Simulation summary

scandium manganese aluminum silicide Sc$_{3}$MnAl$_{3}$Si$_{2}$ (space group P-62m, hexagonal) by HSE (remark: not the ground state) -> net moment 0.31 μB/atom
hafnium manganese arsenide HfMn$_{4}$As$_{2}$ (space group P4$_{2}$/mnm, tetragonal), (001) face, 9.4 Å film by GGA-PBEsol (remark: doubtful) -> net moment 0.42 μB/atom
iron aluminum silicide Fe$_{4}$Al$_{3}$Si (space group P4/mmm, tetragonal) by PBEsol+SOC -> net moment 0.23 μB/atom
Co-Ni compound Co$_{2}$Ni, (001)-oriented slab, about 10 Å thick ({100} on the underlying cubic axes), with Fe for the outermost Co by GGA-PBEsol -> net moment 1.54 μB/atom
silver copper fluoride AgCuF$_{3}$ (space group Pnma, orthorhombic), (001) face, 11.0 Å film by GGA-PBEsol (remark: doubtful) -> net moment 0.08 μB/atom
Fe-Zn-Ga compound Fe$_{4}$ZnGa (space group C2/m, monoclinic), (010) face, 4.0 Å film by PBEsol+SOC -> net moment 1.74 μB/atom
SmOBr (space group P4/nmm) by HSE -> net moment 1.67 μB/atom
TbIr2Ge2 (space group P4/nmm) by TM -> net moment 1.21 μB/atom
BaMn2C2 (space group I4/mmm), (101) surface, 10.2 Å film by r²SCAN -> net moment 0.78 μB/atom
Ir-Co-Al compound IrCo$_{2}$Al (space group P4/mmm, tetragonal), (110) face, 5.5 Å film by GGA-PBEsol -> net moment 0.33 μB/atom
Mg-Ni compound MgNi$_{5}$, (010)-oriented slab, about 11 Å thick, with Pt for the outermost Ni by GGA-PBEsol -> net moment 0.24 μB/atom
Mo2ReS9TeW2 (space group Cm) by r2SCAN+D3(BJ) -> net moment 0.06 μB/atom
Pu4SO3F4 (space group I-42m) by BEEF-vdW -> net moment 1.67 μB/atom
Pt-Ni-Al compound Pt$_{6}$Ni$_{2}$Al, (001)-oriented slab, about 8 Å thick (on the ordered crystal's own axes), with Ir for the outermost Pt by r²SCAN (remark: doubtful) -> net moment 0.43 μB/atom
Fe-Pd-Pt-Ni compound Fe$_{3}$Pd$_{3}$PtNi$_{2}$ (space group Cm, monoclinic) by GGA-PBEsol -> net moment 1.26 μB/atom
V-Mn-Co compound V$_{3}$Mn$_{2}$Co (space group P4/mmm, tetragonal), (110) face, 8.1 Å film by r²SCAN (remark: doubtful) -> net moment 0.26 μB/atom